{"formula": "m-zirconium oxide", "case": "H interstitial defect adjacent to Cl on the O site, S = 1/2 center of charge -1 and roughly C1 symmetry, on the O site coordinated by 3 Zr at 2.09 Å on average", "xc": "PBEsol on HSE06 geometries", "summed spin population Σρ(Cl) [electrons]": 0.02, "summed spin population Σρ(H) [electrons]": 0.01, "summed spin population Σρ(O) [electrons]": 0.28, "summed spin population Σρ(Zr) [electrons]": 0.69}